Simulation summary

compound	symmetry	system	method	mean outward NN displacement Δr around the defect [Å]	maximum host-atom displacement [Å]
La2AuGe	P21/m	neutral Au-on-Ge antisite, 32-atom cell	r2SCAN	0.018	0.089
ScGe3	Cmcm	neutral Ge vacancy (site 2 of 3), 32-atom cell	r2SCAN	0.054	0.211
Ag2GaSnSe4	I-4	point defect Ga_Sn^0, 40-atom supercell	r2SCAN	-0.269	0.274
IrNi3Si4	R3	point defect V_Ni^0, 32-atom supercell	r2SCAN	-0.040	0.126
ZrTa2Ir9	P4/mmm	neutral Ir-on-Ta antisite, 24-atom cell	r2SCAN	-0.018	0.030
HfMoSb4	Cm	point defect V_Sb^0 (next to 1 Hf, 2 Mo and 3 Sb), 48-atom supercell	r2SCAN	-0.042	0.204
SrIrNiZn	R3m	point defect V_Sr^0, 32-atom supercell	r2SCAN	-0.045	1.028
RhCo5Pt2	I4/mmm	point defect Pt_Co^0 (next to 8 Co and 4 Pt), 32-atom supercell	PBEsol	0.057	0.062